{"compound": "an O vacancy near the interface of orthorhombic HfO2(100) on amorphous SiO2", "system": "0.7 Å into the orthorhombic HfO2 from interface 1", "method": "HSE06 hybrid DFT", "remark": "one site in one model; a lower state of another sort isn't counted; this method missed its lab check", "E_t − E_V (+2/+1, o-HfO2) [eV]": 4.44}